gaseous SnH2(C2H4), name: (ethylene)dihydridotin; binary-encounter-Bethe (BEB) theory on Hartree-Fock orbitals with an ωB97M-V threshold (remark: not checked against measurements); peak total electron-impact ionisation cross-section 10.7 Å²; peak position of the electron-impact ionization cross section 58 eV
TiCl4 adsorbed on Ge(100)-(2×1), with one OH and one H on each dimer, and every OH on the same side of the row, coverage 0.78 per nm², intact; RPA@PBEsol//r2SCAN+rVV10 (remark: not checked against measurements); adsorption energy E_ads (negative = exothermic) -1.05 eV
c-Si, N in an interstitial position, most stable configuration of each charge state; r²SCAN; relaxation volume in charge state 0 4.5 Å3; minimum dE_f/dε over defect orientations for biaxial tensile strain in the (001) plane, charge state 0 -122 meV/%; (dE_f/dε_∥)_max over orientations, (001) biaxial strain, tension positive, q = 0 139 meV/%; lowest slope of formation energy vs. tensile strain among defect orientations, uniaxial stress along [110], charge 0 -58 meV/%; dE_f/dε for uniaxial stress ∥ [110] (ε > 0 in tension, q = 0, max. over orientations) 132 meV/%
bare W(110) surface, reaction C5H14NSi* + NH3 → SiMe3(NMe2) + NH2* at a full inhibitor layer of (dimethylamino)trimethylsilane (bound by SiMe3(NMe2) → SiC5H14N* + ½ H2; 2.0 per nm²), simulation cell cross-section 1.48 nm²; r2SCAN+rVV10 (remark: this method missed its lab check on layers' densities and losses); E_TS relative to the separated reactants 0.70 eV; ΔE_r for forming the adsorbed products from the non-interacting reactants -0.81 eV; reaction energy between isolated reactants and isolated products 0.10 eV; E_des of the gaseous product 0.91 eV
a-SiO2 (4.1 OH/nm²), reaction C4H7O2* + H* → C3H8 + CO2* at a full inhibitor layer of butanoic acid (bound by nPrCOOH + OH* → C4H7O2* + H2O; 3.4 per nm²), simulation cell cross-section 1.45 nm²; HSE06-D3(BJ)//r2SCAN+rVV10 (remark: r2SCAN+rVV10 missed its lab check on layers' densities and losses; a higher saddle may lie on the way; one patch of a glass that a learned potential made; the slab has a lower form); energy barrier to reaction 3.82 eV
clean Ru(0001) compared with amorphous SiO2 with an OH density of 4.1 nm⁻², initial uptake of (1,3-cyclohexadiene)(p-cymene)ruthenium after the inhibitor bis(dimethylamino)dimethylsilane (100 Pa; a layer with a one-molecule gap in each cell wherever it stays), precursor partial pressure 10 Pa; transition-state theory on rev-vdW-DF2//r2SCAN+rVV10 (no better than guessing on published processes) (remark: this method missed its lab check on sticking probabilities; first steps on ideal surfaces, not a film's selectivity; one patch of a glass that a learned potential made; the limits are for a further step that takes 1 s or no time; the slab has a lower form; this approach missed its lab check on selectivity; uptake on Ru(0001) is rough; uptake on SiO2 is rough); lower bound on the orders of magnitude by which uptake is faster on Ru(0001) than on SiO2 at 150 °C 2.9; lower bound on the orders of magnitude by which uptake is faster on Ru(0001) than on SiO2 at 250 °C 2.5; upper limit of log10 of the uptake rate on Ru(0001) over that on SiO2 at 150 °C 15.2; upper limit of log10 of the uptake rate on Ru(0001) over that on SiO2 at 250 °C 15.0
bare Ru(0001) surface, reaction RuO4 → RuO3* + O* at a full inhibitor layer of hexanethiol (bound by HexSH → C6H13S* + ½ H2; 5.7 per nm²), less one molecule per cell,, 1.57 nm² slab cell, gas phase at 10 Pa; transition-state theory on rev-vdW-DF2//r2SCAN+rVV10 (remark: not checked against measurements; an unconfirmed saddle; its electronic state is in doubt; the product can fall back, so it assumes a further step that takes 1 s; with estimated vibrations); base-10 logarithm of the per-site net rate in s⁻¹ at 150 °C, assuming no competing reactions 3.3; base-10 logarithm of the per-site net rate in s⁻¹ at 250 °C, assuming no competing reactions 2.8; base-10 logarithm of the per-site net rate in s⁻¹ at 350 °C, assuming no competing reactions 2.4
Al4Zr5 (P63/mcm, hexagonal), structure optimized with r2SCAN; HSE06; areal ballistic conductance for transport normal to the (0001) plane 0.467 ×10¹⁵ S/m²; areal ballistic conductance for transport normal to the (10-10) plane 0.271 ×10¹⁵ S/m²; areal ballistic conductance for transport normal to the (11-20) plane 0.269 ×10¹⁵ S/m²; areal ballistic conductance for transport normal to the (10-11) plane 0.431 ×10¹⁵ S/m²
HfB2 (P6/mmm), Cu on Hf's site; r²SCAN; Cu Bader charge 0.42 e; local magnetic moment on Cu 0.0 μB; defect relaxation volume -1.4 Å3; minimum Cu-B distance 2.25 Å; minimum Cu-Hf distance 2.72 Å
amorphous InGaZnO4 cooled from the melt at 3 K/ps, In atom (bonded to 6 O; 3.88 Å from the defect) at an O vacancy (charge 0; the missing O was bonded to 2 In and 1 Ga; nearest metals Ga at 1.6 Å, In at 1.8 Å, In at 2.4 Å, Ga at 3.3 Å and Zn at 3.4 Å); HSE06 on r2SCAN geometries (remark: such values missed their lab check, which had only other elements; a learned potential made the glass; the sign means little, as η is near 1); ¹¹⁵In quadrupole coupling C_Q (eQV_zz/h) -236 MHz
gas-phase reaction Ca(dmp)2 → Ca(dmp) + dmp, dmp: 3-dimethylaminopropyl; CCSD(T)//PBE0-D3(BJ) (remark: not checked against measurements); BDE_298 287.1 kJ/mol
formation of surface-bound C6H6 and H from adsorbed cyclo[CH2CHCHCHCHCH] on Ir(111); r2SCAN+rVV10//rev-vdW-DF2 (remark: the same calculation in rev-vdW-DF2 missed its lab check); activation barrier relative to the adsorbed reactant 0.41 eV